| Crystal | Space group | Case | Method | Remark | Formation energy [eV] |
|---|---|---|---|---|---|
| RuNiAl12 | Amm2 | neutral Al vacancy (next to 10 Al and 1 Ni), 42-atom cell, from the pure elements | optB88-vdW | doubtful: it includes the strain energy of another functional's geometry | -0.9 |
| Pt4Ag5 | I4/mmm | neutral Ag-on-Pt antisite, 27-atom cell, Ag-rich | r²SCAN | - | -0.2 |
| Co$_{13}$Ni$_3$ | No. 38 | neutral Co vacancy defect (v$_\text{Co}$) (site 6 of 7), 32-atom cell, Ni-rich | r²SCAN | - | 1.8 |
| HfV2P | Cmcm | neutral V vacancy, 24-atom cell, from the pure elements | r²SCAN | - | 3.0 |
| VMo$_3$Ga$_2$C$_2$ | No. 156 | neutral antisite Mo on the vanadium sublattice (Mo$_\text{V}$), 32-atom cell, from the pure elements | OFR2 | doubtful: it includes the strain energy of another functional's geometry | 0.9 |
| In2Al4AsSb5 | P1 | neutral Al vacancy (site 3 of 4), 24-atom cell, from the pure elements | HSE | doubtful: it includes the strain energy of another functional's geometry | 3.2 |
| Rh$_4$PtAl$_5$ | No. 123 | neutral Rh vacancy defect (v$_\text{Rh}$) (site 1 of 2), 40-atom cell, from the pure elements | GGA-PBEsol | - | 2.3 |
| ScNi$_2$P$_2$ | No. 164 | neutral antisite Ni on the P sublattice (Ni$_\text{P}$), 30-atom cell, from the pure elements | PET-OMat-S (machine-learned potential) | - | 3.0 |
| Zr$_2$N$_2$Te | No. 164 | neutral N vacancy defect (v$_\text{N}$), 30-atom cell, from the pure elements | HSE | doubtful: it includes the strain energy of another functional's geometry | 3.0 |
| La3TiPd12 | P4/mmm | neutral Pd vacancy (site 1 of 5), 32-atom cell, from the pure elements | r²SCAN+SOC | doubtful: it includes the strain energy of another functional's geometry | 1.3 |
| SnSSe | No. 186 | neutral Se vacancy defect (v$_\text{Se}$), 24-atom cell, from the pure elements | HSE06+D3(BJ) | doubtful: it includes the strain energy of another functional's geometry | 1.9 |
| Cu6Zn5Ge | P2/m | neutral Cu vacancy (next to 4 Cu, 2 Ge and 6 Zn), 24-atom cell, from the pure elements | HSE | doubtful: it includes the strain energy of another functional's geometry | 0.4 |